{"formula": "rhombohedral InGaSSe", "sg": "R3m", "case": "-1.6% biaxial strain parallel to (0001)", "xc": "r²SCAN0", "theoretical band gap [eV]": 2.83}
{"formula": "Mn4Fe2PbSn", "sg": "P-4m2", "xc": "PBEsol", "remark": "not the ground state; doubtful: the cells may be in different spin or electronic states, so their differences needn't come from the stated change", "energy of formation [eV per atom]": 0.33}
{"formula": "orthorhombic SiSSe", "sg": "Pmm2", "xc": "rev-vdW-DF2", "remark": "doubtful: it relaxed to a cell whose proportions differ from the given one's by over 8%", "theoretical smallest direct gap [eV]": 0.539}
{"formula": "monoclinic WAsS5", "sg": "C2/c", "xc": "PBEsol", "bulk modulus [GPa]": 33}
{"formula": "trigonal PtTeSe", "sg": "P-3m1", "xc": "r²SCAN", "remark": "doubtful: it includes the strain energy of another functional's geometry", "energy of formation [eV per atom]": -0.40}
{"formula": "trigonal NbWCo10", "sg": "P312", "case": "at 4.5 GPa", "xc": "r²SCAN", "net moment [μB per atom]": 1.14}
{"formula": "trigonal MgRhF6", "sg": "P-3", "xc": "SevenNet-0 (machine-learned potential)", "transverse speed of sound in a polycrystal [km/s]": 2.338, "elastic Debye temperature [K]": 318.6}
{"formula": "tetragonal K2SCl4Br2", "sg": "I4/mmm", "xc": "HSE06", "mean electron mass [electron masses]": 0.49}